DFT results

| crystal | system | functional | remark | shift of the onset of the O K-edge absorption (relative to the same atom without the defect) [eV] | shift of the centroid of the O K-edge absorption (relative to the same atom without the defect) [eV] |
|---|---|---|---|---|---|
| amorphous In-Ga oxide (In:Ga = 3:1) | O atom (neighbours Ga at 1.93 Å (which has 4 O), In at 2.20 Å (5 O), In at 2.37 Å (5 O), In at 2.42 Å (6 O); 3.18 Å from the defect) at an O vacancy (charge 0; the missing O was bonded to 2 In and 2 Ga; nearest metals Ga at 1.7 Å, In at 2.3 Å, Ga at 2.4 Å, In at 2.5 Å and Ga at 3.5 Å) | LAK with a full core hole on r²SCAN geometries | such values missed their lab check; a learned potential made the glass; the structure isn't a minimum in HSE06; it may ionize in a larger cell | 0.64 | -0.14 |
| amorphous InGaO_x (In/Ga = 2/1) | O atom (neighbours Ga at 1.88 Å (which has 5 O), Ga at 1.98 Å (6 O), In at 2.18 Å (5 O), In at 2.50 Å (4 O); 2.75 Å from the defect) at an O vacancy (charge 0; the missing O was bonded to 4 In; nearest metals In at 1.6 Å, In at 2.2 Å, In at 2.2 Å, In at 2.6 Å and In at 3.6 Å) | LAK with a full core hole on r²SCAN geometries | such values missed their lab check; a learned potential made the glass | -0.45 | -0.29 |
| amorphous In-Zn oxide (In:Zn = 5:1) | O atom (neighbours Zn at 1.97 Å (which has 4 O), In at 2.12 Å (6 O), In at 2.21 Å (6 O), In at 2.29 Å (3 O); 3.16 Å from the defect) at an O vacancy (charge 0; the missing O was bonded to 3 In; nearest metals In at 1.6 Å, In at 1.9 Å, In at 2.1 Å, In at 3.6 Å and In at 3.6 Å) | r²SCAN with half a core hole | such values missed their lab check; a learned potential made the glass | -0.36 | -0.17 |
| amorphous InZnO_x (In/Zn = 2/1) | O atom (neighbours In at 2.10 Å (which has 5 O), In at 2.15 Å (3 O), In at 2.20 Å (6 O); 3.15 Å from the defect) at an O vacancy (charge 0; the missing O was bonded to 3 In; nearest metals In at 1.6 Å, In at 2.0 Å, In at 2.4 Å, Zn at 3.1 Å and In at 3.5 Å) | LAK with a full core hole on r²SCAN geometries | such values missed their lab check; a learned potential made the glass | -0.21 | -0.21 |
| a-InGaZnO (In:Ga:Zn = 1:3:2) | O atom (neighbours Ga at 1.85 Å (which has 4 O), Zn at 1.93 Å (4 O), In at 2.12 Å (4 O); 2.63 Å from the defect) at an O vacancy (charge +2; the missing O was bonded to 2 Ga; nearest metals Ga at 1.6 Å, Ga at 2.7 Å, Zn at 2.8 Å, Ga at 3.1 Å and In at 3.5 Å) | r²SCAN with a full core hole | such values missed their lab check; a learned potential made the glass; includes a lasting rearrangement of the glass | -0.09 | -0.13 |
| amorphous In-Ga-Zn oxide (In:Ga:Zn = 2:1:3) | O atom (neighbours Zn at 1.94 Å (which has 4 O), In at 2.04 Å (5 O), In at 2.05 Å (5 O); 3.08 Å from the defect) at an O vacancy (charge 0; the missing O was bonded to 2 In and 1 Zn; nearest metals Zn at 1.7 Å, In at 1.9 Å, In at 2.1 Å, In at 3.3 Å and Zn at 3.5 Å) | r²SCAN with a full core hole | such values missed their lab check; a learned potential made the glass; it may ionize in a larger cell | -0.15 | 0.03 |
| a-InGaZnO (In:Ga:Zn = 4:2:3) | O atom (neighbours Ga at 1.87 Å (which has 5 O), Zn at 1.97 Å (4 O), In at 2.11 Å (6 O); 3.07 Å from the defect) at an O vacancy (charge 0; the missing O was bonded to 1 In, 1 Ga and 1 Zn; nearest metals In at 1.4 Å, Zn at 1.9 Å, Zn at 2.7 Å, Ga at 3.1 Å and In at 3.4 Å) | LAK with a full core hole on r²SCAN geometries | such values missed their lab check; a learned potential made the glass | -0.24 | 0.17 |
| a-InGaZnO (In:Ga:Zn = 1:1:2) | O atom (neighbours Ga at 1.97 Å (which has 4 O), Ga at 1.98 Å (4 O), Zn at 1.99 Å (4 O), In at 2.31 Å (5 O); 1.99 Å from the defect) at an O vacancy (charge +2; the missing O was bonded to 1 Ga and 3 Zn; nearest metals Zn at 1.7 Å, Zn at 2.4 Å, Ga at 2.4 Å, Zn at 3.0 Å and Ga at 3.3 Å) | LAK with a full core hole on r²SCAN geometries | such values missed their lab check; a learned potential made the glass; includes a lasting rearrangement of the glass | 0.17 | 0.17 |